Crystal	Case	Functional	Remark	Thickness-mode electromechanical coupling coefficient kt² [%]
wurtzite GaN with Ca on 8.33% of the cation sites and Si on 8.33% of the cation sites	(0001) film at 0% biaxial strain, one quasi-random Ga40Ca4Si4N48 cell	r2SCAN+rVV10	not checked against measurements	1.9